DFT results

| formula | space group | system | functional | computed band gap [eV] | expt. |
|---|---|---|---|---|---|
| Mn5Ir | P-62m | (10-10) surface, 11.3 Å film | DFT-HSE06 | 0.00 | - |
| ordered SnS0.5Se0.5 | No. 26 | 2D sheet, number of layers: 1 | HSE06@PBE | 1.78 | - |
| TaMoO4 | No. 109 | (110) slab, 9.7 Å thick film | DFT-HSE06 | 0.41 | - |
| Hf4ZrTiS2Se10 | P1 | - | r2SCAN+D3(BJ) | 0.49 | - |
| Ca3Sn | No. 176 | (0001) slab, 11.0 Å thick film | HSEsol | 0.00 | - |
| W5Ag2 | C2/m | - | DFT-HSE06 | 0.00 | - |
| KNa2VO4 | No. 121 | - | DFT-HSE06 | 5.66 | - |
| NiCu2Al2 | No. 8 | (010) slab, 7.1 Å thick film | WC | 0.00 | - |
| ScNaV2O7 | C2 | - | DFT-HSE06 | 4.78 | - |
| VSn4Se10 | No. 12 | - | HSE03 | 0.00 | - |
| Ba4GeBr4 | C2/m | (001) surface, 10.0 Å film | HISS+SOC | 1.13 | - |
| BaCaO2 | P-6m2 | - | LAK | 3.22 | - |
| ScPd2Cu | No. 139 | (100) slab, 4.0 Å thick film | DFT-HSE06 | 0.00 | - |
| NiCu3 | No. 123 | (110) slab, 7.1 Å thick film | HISS | 0.00 | bulk Cu0.75Ni0.25 (alloy, Fm-3m): band gap 0 eV (metallic, no gap) |
| SrZn2 | P63/mmc | (10-10) surface, 15.0 Å film | DFT-HSE06 | 0.00 | - |
| Mg2La2Sb2N | I4/mmm | - | DFT-HSE06 | 0.00 | - |